DFT results

When Pb2AsPS6 (C2/m, no. 12) is calculated with GGA-PBEsol (remark: doubtful: it includes the strain energy of another functional's geometry), the formation energy from the elements is -0.1 eV per atom.
We ran GGA-PBE on rhombohedral Al4C3 (-0.8% (0001) biaxial strain) and found that its perpendicular strain ε⊥ along the (0001) normal is 0.238 %.
When ScGa2AlO6 (R-3) (R-3 order with 0% unlike pairs) is calculated with GGA-PBE, the relative energy E_rel (reference: R3 ordering) is 2.956 meV per atom.
When wurtzite GaSb (P63mc, no. 186) is calculated with LDA, the softest optical mode frequency at q = 0 (negative if unstable) is 37.80 cm⁻¹.
When LiAgAu2Cl8 (P-1) is calculated with SevenNet-0+D3(BJ) (machine-learned potential), the bulk elastic modulus is 15 GPa.
We ran GGA-PBEsol on Al5CuMoTa (P4/mmm, no. 123) (-3% (001) biaxial strain) and found that its V/N is 14 A^3/atom.
When InBNP (P3m1, no. 156) is calculated with PET-OMAD-S+D3(BJ) (machine-learned potential), the V/N is 15 A^3/atom.
We ran GW (G₀W₀@PBE) on BaPbZr2O6 (Pmm2) (-3.6% uniaxial strain along [100]) and found that its calculated bandgap is 4.6 eV.
When TiV (Cmmm) (on the lattice of TiNb) is calculated with GGA-PBEsol, the magnetization M is 0.1 μB per atom.
When Mg4S3Te (Cm) is calculated with revPBE, the V/N is 26 A^3/atom.
We ran PET-OMat-S (machine-learned potential) on RuPtCo4Si6 (I-42m) and found that its bulk elastic modulus is 179 GPa.
When RuNiSi4 (R-3m) is calculated with GGA-PBE, the DOS within ~0.4 eV of EF is 0.332 states/eV per atom.
We ran HSE06@PBE on ZrAl2BaO6 (R32, no. 155) (4 GPa) and found that its calculated bandgap is 5.0 eV.
When PbHfSi2O8 (I-4m2, no. 119) is calculated with GGA-PBEsol, the average electron effective mass is 0.35 m₀.
We ran PW91 on Mg4SeTe3 (P3m1) (-1% biaxial strain in the (0001) plane) and found that its ΔE vs. the undeformed cell is 1.385 meV per atom and its direction-averaged in-plane stress σip (positive for tension) is -0.642 GPa.
We ran GGA-PBE on Ge2N2O (Cmc21, no. 36) (-2% (010) biaxial strain) and found that its ΔE vs. the undeformed cell is 8.220 meV per atom and its direction-averaged in-plane stress σip (positive for tension) is -4.295 GPa.